GGA-PBE run on X1-lutetium orthosilicate, under biaxial strain of -1.5% in the (001) plane (remark: doubtful) finished: energy relative to the unstrained cell = 5.739 meV/atom
PBE+D3(BJ) run on MgZnGe2O6 [R3], -1.6% uniaxial strain along [11-20] finished: energy relative to the unstrained cell = 2.178 meV/atom, uniaxial stress, positive in tension = -4.158 GPa
RPBE run on yttrium orthoniobate (YNbO4) [P2/c, no. 13], under biaxial strain of -2% in the (010) plane finished: energy relative to the unstrained cell = 9.631 meV/atom, mean in-plane stress, positive in tension = -6.179 GPa
PET-OMAD-S+D3(BJ) (machine-learned potential) run on Sb4SSe2Te3 [Cm, no. 8], under biaxial strain of +1% in the (001) plane finished: energy relative to the unstrained cell = 0.911 meV/atom, mean in-plane stress, positive in tension = 0.518 GPa
rev-vdW-DF2 run on Al2PSb [P-4m2, no. 115], uniaxial [100] strain of +1.2% finished: energy relative to the unstrained cell = 1.053 meV/atom, uniaxial stress, positive in tension = 1.132 GPa
PET-MAD-S 1.6 (machine-learned potential) run on HfTi3O8 [C2/m, no. 12], uniaxial [010] strain of -1.5% finished: energy relative to the unstrained cell = 2.967 meV/atom, uniaxial stress, positive in tension = -5.831 GPa
MACE-MPA-0 (machine-learned potential) run on Hf2TiVO8 [P2, no. 3], uniaxial [010] strain of +2.4% finished: energy relative to the unstrained cell = 3.488 meV/atom, uniaxial stress, positive in tension = 3.641 GPa
SevenNet-l3i5 (machine-learned potential) run on cubic dilithium sulfide, under biaxial strain of +3.6% in the (110) plane finished: energy relative to the unstrained cell = 9.922 meV/atom, mean in-plane stress, positive in tension = 2.641 GPa